First-principles data

compound; symmetry; method; Hill-averaged shear modulus GH [GPa]; polycrystalline Young's modulus (Hill) [GPa]; highest Γ-point phonon frequency of the simulation cell [cm⁻¹]; Hill-averaged Poisson ratio; polycrystalline longitudinal sound velocity [km s⁻¹]; transverse acoustic velocity vT in polycrystalline form [km s⁻¹]
TiNb2TaCo4Si4; Pmm2; PET-OMat-S (machine-learned potential); 63.50; 170.3; 409.1; 0.341; 5.817; 2.856